| crystal | case | method | remark | C_Q(²H) [MHz] | electric field gradient asymmetry parameter |
|---|---|---|---|---|---|
| InGaZnO4 (amorphous, low density, 5.24 g/cm³) | H atom (of a hydroxyl; nearest O at 0.967 and 2.83 Å; its O has Zn at 2.15 Å (which has 5 O), In at 2.21 Å (6 O), In at 2.31 Å (5 O)) at interstitial H (charge -1; as a hydroxyl; nearest metals Zn at 2.6 Å, In at 2.7 Å, In at 2.7 Å, Ga at 3.0 Å and Ga at 3.3 Å) | HSE06 on r2SCAN geometries | such values missed their lab check, which had only other elements; a learned potential made the glass; metals trap two of the electrons, and in HSE06 such forms are almost never as stable as charge +1; includes a lasting rearrangement of the glass | 0.305 | 0.02 |